Q: What does PET-OMat-S (machine-learned potential) give for MgScSe2 (P4/mmm)?
A: The elastic stiffness coefficient c44 is 21.28 GPa, the Voigt-Reuss-Hill Poisson ratio ν_VRH is 0.291, the aggregate compressional wave velocity V_P is 5.041 km/s, the polycrystalline transverse sound velocity is 2.738 km/s and the Debye temperature from elastic wave velocities is 330.3 K.

Task: estimate the HSE06 result for tetragonal ordered Ba0.5Ca1.5Zn (P4mm).
Answer: elastic stiffness coefficient c44 12.54 GPa, Voigt-Reuss-Hill Poisson ratio ν_VRH 0.212, aggregate compressional wave velocity V_P 3.553 km/s, polycrystalline transverse sound velocity 2.148 km/s and Debye temperature from elastic wave velocities 217.5 K

Task: estimate the PBEsol result for cubic LiNbRhGa (F-43m).
Answer: elastic stiffness coefficient c44 122.1 GPa, Voigt-Reuss-Hill Poisson ratio ν_VRH 0.288, aggregate compressional wave velocity V_P 5.856 km/s, polycrystalline transverse sound velocity 3.193 km/s and Debye temperature from elastic wave velocities 440.6 K

Q: What does PET-OMat-S (machine-learned potential) give for rhombohedral PbGe2Si7 (R3m)?
A: The elastic stiffness coefficient c44 is 37.09 GPa, the Voigt-Reuss-Hill Poisson ratio ν_VRH is 0.244, the aggregate compressional wave velocity V_P is 5.553 km/s, the polycrystalline transverse sound velocity is 3.232 km/s and the Debye temperature from elastic wave velocities is 376.3 K.

Q: What does SevenNet-0 (machine-learned potential) give for tetragonal Mg2YCu2 (I4/mmm)?
A: The elastic stiffness coefficient c44 is 14.58 GPa and the Voigt-Reuss-Hill Poisson ratio ν_VRH is 0.428.

Task: estimate the MACE-MPA-0 (machine-learned potential) result for rhombohedral Hg2Cu3S3Te2 (R3m).
Answer: elastic stiffness coefficient c44 11.74 GPa, Voigt-Reuss-Hill Poisson ratio ν_VRH 0.386, aggregate compressional wave velocity V_P 3.145 km/s, polycrystalline transverse sound velocity 1.353 km/s and Debye temperature from elastic wave velocities 157.9 K

Q: What does PET-MAD-S 1.6 (machine-learned potential) give for rhombohedral ordered Mg0.5Hg0.25Zn0.25Te (R3m)?
A: The elastic stiffness coefficient c44 is 11.62 GPa, the Voigt-Reuss-Hill Poisson ratio ν_VRH is 0.335, the aggregate compressional wave velocity V_P is 3.319 km/s, the polycrystalline transverse sound velocity is 1.652 km/s and the Debye temperature from elastic wave velocities is 172.4 K.

Q: What does PET-OMat-S (machine-learned potential) give for tetragonal Mg2TiRh4In (P4/mmm)?
A: The elastic stiffness coefficient c44 is 78.97 GPa, the Voigt-Reuss-Hill Poisson ratio ν_VRH is 0.292, the aggregate compressional wave velocity V_P is 5.357 km/s, the polycrystalline transverse sound velocity is 2.903 km/s and the Debye temperature from elastic wave velocities is 387.5 K.